Computed values

Q: What does DFT-r2SCAN give for the SrSn$_4$O$_9$(01$\bar{1}$1) surface [No. 150] (remark: perhaps lowered by a distortion)?
A: The specific surface energy is 0.98 J m⁻².

Q: What does a learned potential, quasi-harmonic to first order, on a structure that the potential relaxed and DFT didn't give for LaSc$_3$TiS$_8$ [No. 166]?
A: The linear thermal expansion coefficient α$_c$ at 300 K calculated with a machine learning interatomic potential is 10.5 ×10⁻⁶ K⁻¹.

Measurements on Pd3Pb2S2 (laflammeite, monoclinic) find a density of 9.41 g/cm³ (natural mineral, calculated from X-ray cell).
Task: estimate the r2SCAN+rVV10 result for shandite-type Pd$_3$Pb$_2$S$_2$.
Answer: theoretical density 9.27 g cm⁻³, energy relative to competing phases 8 meV per atom, cohesive energy 4.13 eV atom⁻¹ and N(E$_F$) 0.29 per eV per atom

In the lab, Cu2SiTe3 (phase not stated) shows a density of 5.47 g/cm³.
Q: What does r2SCAN+rVV10 give for Cu$_2$SiTe$_3$ [No. 9]?
A: The theoretical density is 5.82 g cm⁻³, the energy relative to competing phases is 21 meV per atom and the cohesive energy is 3.52 eV atom⁻¹.

Task: estimate the DFT-r2SCAN result for the Ti$_3$P(001) surface [No. 86].
Answer: specific surface energy 2.15 J m⁻²

Q: What does DFT-r2SCAN give for ScAg$_4$ [No. 87]?
A: The ΔH$_f$ is -0.19 eV atom⁻¹.

Q: What does AMSET without the carriers' screening of phonons (r2SCAN's bands fitted to HSE06's, with spin-orbit coupling) give for RbSn3As3 [Pnma] (temperature: 900, bands: hse06, carriers: holes, doping: 19)?
A: The S (AMSET, p = 10¹⁹ cm⁻³, T = 900 K) is 426 μV/K, the peak thermoelectric power factor (PF) for holes calculated with AMSET at 900 K is 8.9 μW/(cm K²), the peak thermoelectric power factor (PF) for holes along the most favorable axis calculated with AMSET at 900 K is 22.8 μW/(cm K²), the p-type power factor anisotropy at 900 K (AMSET, best-axis peak over worst-axis value at the same doping) is 11.3 and the dimensionless figure of merit at 900 K, optimized over hole concentration, for an assumed phonon thermal conductivity is 0.59.

Q: What does G0W0@r2SCAN (with r2SCAN's spin-orbit coupling added) give for aragonite-type LaBO$_3$?
A: The calculated ΔE$_g$ (direct minus fundamental, SOC-corrected G0W0) is 0.03 eV.